Simulation summary

formula, method, remark, 298 K activation enthalpy for the singlet channel measured from the separated-reactant asymptote [kJ mol⁻¹]
gas-phase silylation reaction Ti(CH3)Cl3 + SiH4 → Ti(SiH3)(CH3)Cl2 + HCl, PW6B95-D3(BJ)//ωB97X-D3(BJ), not checked against measurements, 183.8